## Ca2C3 in Fdd2
r2SCAN meta-GGA results
principal EFG component V_zz at the Ca site: -3.11 ×10²¹ V/m²
(V_xx − V_yy)/V_zz at the Ca site: 0.85
magnitude of C_Q(Ca): 3.06 MHz
highest-frequency Ca NQR line: 0.606 MHz

## tetragonal La₂AgO₂ in I4/mmm, #139
r2SCAN meta-GGA results
principal EFG component V_zz at the Ag site: 13.8 ×10²¹ V/m²
(V_xx − V_yy)/V_zz at the Ag site: 0.00
principal EFG component V_zz at the La site: 4.13 ×10²¹ V/m²
(V_xx − V_yy)/V_zz at the La site: 0.00
magnitude of C_Q(La): 20.6 MHz
highest-frequency La NQR line: 4.41 MHz

## RbSbO2 in C2/c
r2SCAN meta-GGA results
principal EFG component V_zz at the Rb site: -5.57 ×10²¹ V/m²
(V_xx − V_yy)/V_zz at the Rb site: 0.36
magnitude of C_Q(Rb): 18.0 MHz
highest-frequency Rb NQR line: 9.18 MHz
principal EFG component V_zz at the Sb site: -38.2 ×10²¹ V/m²
(V_xx − V_yy)/V_zz at the Sb site: 0.58

## AgMg2WO6 in P21/c
r2SCAN meta-GGA results
principal EFG component V_zz at the Ag site: 6.61 ×10²¹ V/m²
(V_xx − V_yy)/V_zz at the Ag site: 0.55
principal EFG component V_zz at the Mg site: -1.41 ×10²¹ V/m²
(V_xx − V_yy)/V_zz at the Mg site: 0.31
magnitude of C_Q(Mg): 6.79 MHz
highest-frequency Mg NQR line: 2.00 MHz